First-principles data

SrGa₆ (P4/mmm), neutral B interstitial defect (Bᵢ), Ga-rich environment, 28 atoms per supercell; DFT-HSE06 (remark: doubtful: it includes the strain energy of another functional's geometry); E_form: 3.55 eV
Ca₃Y (P4/nmm), neutral Y-site vacancy (VY), Ca-rich environment, 32 atoms per supercell; r2SCAN+SOC (remark: doubtful: it includes the strain energy of another functional's geometry); E_form: 2.04 eV